Relaxed structures from a DFT study of the reaction TiI4* → TiI3* + I* on Al-terminated γ-TiAl(110) precovered with 8.8 H per nm²

They can include metastable forms and reference structures, such as a clean host or a free molecule. Learned potentials proposed many of the starting structures, and made any amorphous part.

A slab (Al48H12Ti36), relaxed in rev-vdW-DF2 with the first 48 atoms held:
96
Lattice="12.1905 0 0 -4.0635 11.2331 0 0 0 25" pbc="T T F"
Al 0 1.404 6
Al 4.064 1.404 6
Al 8.127 1.404 6
Al 0 4.212 6
Al 4.064 4.212 6
Al 8.127 4.212 6
Al 0 7.021 6
Al 4.064 7.021 6
Al 8.127 7.021 6
Al 0 9.829 6
Al 4.064 9.829 6
Al 8.127 9.829 6
Ti 2.032 0 7.404
Ti 6.095 0 7.404
Ti 10.159 0 7.404
Ti 2.032 2.808 7.404
Ti 6.095 2.808 7.404
Ti 10.159 2.808 7.404
Ti -2.032 5.617 7.404
Ti 2.032 5.617 7.404
Ti 6.095 5.617 7.404
Ti -2.032 8.425 7.404
Ti 2.032 8.425 7.404
Ti 6.095 8.425 7.404
Al 0 1.404 8.808
Al 4.064 1.404 8.808
Al 8.127 1.404 8.808
Al 0 4.212 8.808
Al 4.064 4.212 8.808
Al 8.127 4.212 8.808
Al 0 7.021 8.808
Al 4.064 7.021 8.808
Al 8.127 7.021 8.808
Al 0 9.829 8.808
Al 4.064 9.829 8.808
Al 8.127 9.829 8.808
Ti 2.032 0 10.212
Ti 6.095 0 10.212
Ti 10.159 0 10.212
Ti 2.032 2.808 10.212
Ti 6.095 2.808 10.212
Ti 10.159 2.808 10.212
Ti -2.032 5.617 10.212
Ti 2.032 5.617 10.212
Ti 6.095 5.617 10.212
Ti -2.032 8.425 10.212
Ti 2.032 8.425 10.212
Ti 6.095 8.425 10.212
Al -0.008 1.426 11.638
Al 4.094 1.402 11.6
Al 8.102 1.381 11.601
Al 0.008 4.191 11.638
Al 4.089 4.236 11.602
Al 8.097 4.214 11.599
Al -0.024 6.991 11.611
Al 4.066 7.047 11.626
Al 8.144 7.02 11.607
Al -0.017 9.83 11.607
Al 4.061 9.802 11.625
Al 8.151 9.858 11.611
Ti 2.064 0.078 13.038
Ti 10.126 5.539 13.037
Ti -2.032 8.425 13.025
Ti 10.105 0.007 13.073
Ti 6.096 2.808 13.08
Ti 9.993 2.766 13.073
Ti 2.197 2.85 13.073
Ti 2.086 5.609 13.074
Ti 6.073 5.647 13.065
Ti 1.905 8.397 13.072
Ti 6.223 8.452 13.072
Ti 2.054 11.203 13.065
Al 4.105 1.383 14.348
Al 0.02 1.473 14.297
Al -0.021 4.144 14.298
Al 8.088 4.234 14.348
H 6.402 7.036 14.349
Al 4.075 7.098 14.285
H 1.726 9.813 14.349
Al 4.053 9.75 14.286
H 6.169 1.385 14.359
H 9.907 1.382 14.385
H 2.202 1.454 14.353
H 2.288 4.235 14.386
H 6.028 4.232 14.359
H 9.996 4.163 14.352
Al -0.164 6.944 14.363
H 1.691 6.985 14.362
Al 8.271 7.01 14.369
Al -0.143 9.84 14.369
H 6.437 9.865 14.362
Al 8.291 9.905 14.364
Al 8.073 1.35 14.74
Al 4.12 4.266 14.739
H 8.039 1.366 16.343
H 4.154 4.249 16.342
